r2SCAN+rVV10 gives the etch step *PtCl3 + *Cl → PtCl4(g) (the Pt is an adatom, and takes Cl from the terrace) on Pt(111) whose terrace holds 3.7 Cl atoms per nm² (1.07 nm² supercell) (remark: its electronic state is in doubt) an interatomic Pt-Cl distance in the activated complex (bond made by the reaction) of 2.66 Å, a length of the shortest of 3 scissile Pt-Cl bonds in the transition-state geometry of 2.73 Å, a length of the longest of 3 scissile Pt-Cl bonds in the transition-state geometry of 4.48 Å and a lower-bound estimate of the imaginary harmonic frequency at the transition state of 101 cm⁻¹.